Ir₂Co₃ [No. 71], -0.75% biaxial strain in the (001) plane
functional: PBE
volume: 12.4 Å³/atom

BeCdNCl [No. 156], at 10 GPa
functional: LDA
volume: 14.4 Å³/atom